First-principles data

We ran GGA-PBEsol on Ga substituting for Al (site 4 of 6) in Co7Al12 (space group P-1) (1 in 24) and found that its substitution energy is 0.21 eV.
When Pb$_{Zr}$ in Zr$_{3}$O (space group P6$_{3}$22, no. 182) (1 in 18) is calculated with r²SCAN+SOC (remark: doubtful: it includes the strain energy of another functional's geometry), the substitution energy is 0.95 eV.
When Sb$_{Sn}$ (site 1 of 2) in Ba$_{2}$AuSn$_{3}$ (space group Fmmm, no. 69) (1 in 12) is calculated with HSE (remark: doubtful: it includes the strain energy of another functional's geometry), the substitution energy is -0.25 eV.
We ran optB88-vdW on Mn$_{Pd}$ in Pd$_{2}$In$_{3}$ (space group P$\bar{3}$m1, no. 164) (1 in 12) (remark: doubtful: it includes the strain energy of another functional's geometry) and found that its substitution energy is 1.66 eV.
When Sc$_{In}$ in rh-diindium trioxide (1 in 16) is calculated with PET-OMat-S (machine-learned potential), the substitution energy is -4.72 eV.
We ran SG4 on La$_{Ta}$ in C40 tantalum disilicide (space group P6$_{4}$22, no. 181) (1 in 18) (remark: doubtful: it includes the strain energy of another functional's geometry) and found that its substitution energy is 3.69 eV.
When Zr$_{Al}$ in Fe$_{3}$Al (triiron aluminide) (space group Fm$\bar{3}$m, no. 225) (1 in 8) is calculated with GGA-PBEsol, the substitution energy is 1.03 eV.
We ran PET-OMat-S (machine-learned potential) on Ag$_{Ir}$ in La$_{2}$Ir$_{2}$Ni (space group C2/m, no. 12) (1 in 12) and found that its substitution energy is 0.92 eV.